- alpha-quartz silicon(IV) oxide, K at an interstitial site, total spin moment of 1 μB in the 0 charge state and 0 μB in the -1 charge state, with a metastable structure in the 0 charge state: r2SCAN (remark: one charge is never the lowest (negative U)) mass-weighted displacement ΔQ between charge states 0 and -1 6.31 amu^½ Å, largest single-atom relaxation between charge states 0 and -1 0.44 Å
- pristine Mo(110), MoCl5 adsorbed on a full inhibitor layer of ethanethiol (bound by EtSH → C2H5S* + ½ H2; 5.9 per nm²), less one molecule per cell,, 10 Pa gas pressure, 1.54 nm² cell: transition-state theory on r2SCAN+rVV10 (remark: not checked against measurements; the inhibitors move aside, over an unknown barrier; with estimated vibrations) log10 of the equilibrium fractional coverage of the molecular (non-dissociated) precursor state at 400 °C, ignoring its reactions 0.0
- CH₃CH₂CHC(ads) → CH₃CHCHC(ads) + H(ads) on the Ru(101̄5) surface: harmonic transition-state theory on rev-vdW-DF2 (remark: this method missed its lab check on barriers) lg(k_fwd/s⁻¹) at 200 °C 12.7, lg(k_fwd/s⁻¹) at 300 °C 12.7, lg(k_fwd/s⁻¹) at 400 °C 12.7, 300 °C reverse rate constant per site at unit coverages, log10(k/s⁻¹) 6.6
- a free-standing (101) film of 4 cation layers cut from anatase (I41/amd) TiO2, 2×1 cell, with 4 H2O taken up on each face per 39 Å² cell: PBEsol on r2SCAN+rVV10 geometries (remark: not checked against measurements; some molecules are loosely bound and turn easily; sensitive to the arrangement of H) abs(E_vac(top face) − E_vac(bottom face)) 0.01 eV
- N_O in low-density a-InGaZnO₄ (5.24 g/cm³), O site originally coordinated by two Ga at 1.80 and 1.87 Å and one Zn at 1.95 Å: r2SCAN (remark: a learned potential made the glass; not checked against measurements, and a related check on crystals missed; a single hole may be bound too weakly; one site in one model; the holes would rather be in the valence band) correlation energy U including structural relaxation 1.11 eV
- free pair of neutral barium and tungsten atoms, lowest-lying state found, classical elastic scattering, repulsive part of the interaction, vs. relative kinetic energy: scalar-relativistic PBE0 (remark: not checked against measurements) elastic momentum-transfer cross section Qm at 100 eV 5.75 Å², elastic momentum-transfer cross section Qm at 300 eV 3.77 Å², elastic momentum-transfer cross section Qm at 1000 eV 2.17 Å², elastic momentum-transfer cross section Qm at 3000 eV 1.22 Å²
- CH2CH2OH adsorbed on W(110): r2SCAN+rVV10//rev-vdW-DF2 (remark: the same calculation in rev-vdW-DF2 missed its lab check) formation energy referenced to gas-phase CH₄, H₂O and H₂ 0.82 eV
- germanium (Ge), substitutional Cu atom: r2SCAN (remark: the spin is unsure) no. of unpaired electrons for defect charge -1 0.0, no. of unpaired electrons for defect charge -2 1, no. of unpaired electrons for defect charge -3 0.0, on-site magnetic moment of Cu in the -2 charge state, integrated over the PAW sphere 0.12 μ_B
- one Cu atom on a free-standing trigonal-prismatic (1H) WSe₂ monolayer missing one Se atom from its upper face: r2SCAN+rVV10 (remark: this method missed its lab check; the path crosses beside the opening) transition-state energy for penetration relative to the free atom 0.33 eV, transition-state energy for passing through the sheet, relative to bulk Cu 4.47 eV, energy at the top of the pass-through path measured from the adatom state on the pristine monolayer 1.65 eV
- the reaction 12/13 Al3Ta(s) + AlH3(N(CH3)3)(g) → 9/13 Al4C3(s) + AlN(s) + 12/13 TaC(s) + 6 H2(g): RPBE//rev-vdW-DF2 (remark: this method missed its lab check, putting depositions too far uphill) reaction energy without zero-point or thermal corrections -1.43 eV, free energy change of the reaction at 200 °C, 1 bar of each gas -5.05 eV, free energy change of the reaction at 300 °C, 1 bar of each gas -5.58 eV, free energy change of the reaction at 400 °C, 1 bar of each gas -6.13 eV
- bismuth impurity at the CSL Σ3 (112)[11̄0] symmetric tilt boundary in face-centred cubic copper, areal solute density 1/0.63 nm⁻²: PBEsol (remark: the same calculation in r2SCAN missed its lab check) E_seg at the most favorable segregation site, relative to a substitutional site in bulk Cu (negative if bound) -0.66 eV
- V_O in amorphous In-Zn-O (In:Zn = 1:3 at. ratio), mean over sites, Fermi level at the conduction band minimum, against ½O₂: r2SCAN (remark: a learned potential made the glass; not checked against measurements) formation energy of the defect in the +2 charge state 2.62 eV
- gas-phase dissociation GeH2Et2 → GeH2Et + C2H5: ωB97M-V//ωB97X-D3(BJ) (remark: not checked against measurements) BDE(0 K) 3.17 eV
- reaction Mo(N(CH3)2)4(NH)* → Mo(N(CH3)2)4* + NH* on Mo/N-terminated β-Mo2N(001): rev-vdW-DF2 TS Mo···N distance (bond cleavage) 2.79 Å, magnitude of the imaginary frequency at the transition state in the rigid-slab approximation 213 cm-1, net adsorbate charge at the transition state from Bader analysis -1.45 e, zero-point vibrational energy correction to the forward reaction barrier -0.04 eV
- 1.3×10²¹ cm⁻³ N-doped SiC (polytype 4H, P63mc, C-site dopant fraction 2.78%), neutral dopants periodically arranged on hexagonal sites (4 Si neighbors, symmetry 3m), undoped lattice constants from r2SCAN, SOC omitted: HSE06 on r2SCAN geometries (remark: this method missed its lab check; another form is close in energy, and other methods may prefer it) computed dopant-induced band-gap change ΔEg between host-derived band edges -0.003 eV
- gas-phase ion-pair formation e⁻ + SeH(OEt) → SeH⁻ + OEt⁺ (rearranged) + e⁻: B2GP-PLYP-D3(BJ)//ωB97X-D3(BJ) (remark: not checked against measurements) thermodynamic energy threshold E_thr at 0 K 6.35 eV
- the gas-phase addition MoO2Br2 + CH4 → Mo(CH3O)(OH)Br2: ωB97M-V//ωB97X-D3(BJ) κ_Eckart (singlet path, highest TS, 100 °C) 1.4, κ_Eckart (singlet path, highest TS, 200 °C) 1.2, κ_Eckart (singlet path, highest TS, 300 °C) 1.2, κ_Eckart (singlet path, highest TS, 400 °C) 1.1
- amorphous In-Ga-Zn-O (In:Ga:Zn = 2:1:1), Ga atom (bonded to 5 O; 2.85 Å from the defect) at an O vacancy (charge +2; the missing O was bonded to 2 In and 2 Zn; nearest metals Zn at 2.2 Å, Zn at 2.4 Å, In at 2.5 Å, In at 2.7 Å and Ga at 2.9 Å): HSE06 on r2SCAN geometries (remark: such values missed their lab check; a learned potential made the glass; includes a lasting rearrangement of the glass; the sign means little, as η is near 1) quadrupole interaction constant C_Q of the ⁷¹Ga nucleus 10.4 MHz
- amorphous HfO2 with 6.7 OH per nm², inhibitor layer of ethanethiol (bound by EtSH + OH* → C2H5S* + H2O), 1.19 nm² cell: ωB97M-V//r2SCAN+rVV10 (remark: r2SCAN+rVV10 missed its lab check on layers' densities and losses; one patch of a glass that a learned potential made) number of molecules per unit area at saturation (until sites run out or further molecules gain over 0.5 eV less than the first) 4.2 molecules per nm²
- Σ29 (423)[11-2] symmetric tilt grain boundary in fcc Ir: PBEsol + Landauer transport (remark: the same calculation in r2SCAN missed its lab check) AR 0.528 fΩ m², R̄ 51.1 %, G/A (Landauer) 0.9678 ×10¹⁵ S/m²
- near-interface O vacancy with added NH, for a-HfO₂ on a-In₂O₃, 2.0 angstroms inside the HfO₂ (amorphous) from interface 1: TASK (remark: one site in one model; a metastable level in HSE06; the passivant doesn't stay bonded at the defect; includes a wider rearrangement of the stack; the same calculation in HSE06 missed its lab check) Et − Ev (+4/+3), a-In₂O₃ 1.13 eV, Et − Ev (+3/+2), a-In₂O₃ 1.23 eV, Et − Ev (+2/+1), a-In₂O₃ 1.63 eV
- [Au(H₂O)₂]+ in aqueous media, linear structure, 2S + 1 = 1: ωB97M-V/SMD//B3LYP-D4 with 12 explicit outer waters average net IAO charge on all outer waters combined 0.40 e
- Al(Me-amd)(C₂H₅)₂(ads) → Al(C₂H₅)₂(ads) + Me-amd(ads) on NiAl(110) (Al/Ni-terminated), Me-amd: N,N'-dimethylacetamidinate: optB88-vdW//rev-vdW-DF2 (remark: this method puts whole depositions too far uphill) energy of reaction with all species adsorbed separately 0.15 eV
- 4H-SiC in P63mc, Mo on C's site, on the 2b site with 4 Si neighbours at a mean 1.88 Å: HSE06 emission FWHM at room temperature for hole capture in charge state 0 0.37 eV